Calculated properties

With hybrid DFT (HSE06), we obtain for MgIn2Se4 (R-3m) a calculated direct gap Eg^dir of 1.29 eV.
With r2SCAN+rVV10 with independent particles and r2SCAN+rVV10's gap, at long wavelengths, we obtain for BiSBr (C2/m, No. 12) an IPA birefringence Δn(0) in the static limit of 0.313 and a zero-frequency IPA refractive index n(0) of 2.86.
Calculations on Al(N3)Cl2 (C2/m, No. 12) with r2SCAN+rVV10 yield a calculated density of 2.21 g cm⁻³, a decomposition energy (negative if stable) of 280 meV/atom and a cohesive energy (E_coh) of 4.21 eV/atom.
Calculations on LaCuIn (P-62m) with DFT (PBEsol) yield a volume per atom of 22.6 A^3/atom.